First-principles data

Task: estimate the r2SCAN+D3(BJ) result for InBiO₄ [Cmmm] (+1.5% biaxial strain in the (001) plane, other dimensions held).
Answer: strain energy 5.963 meV per atom and avg. in-plane stress (+ = tension) 4.620 GPa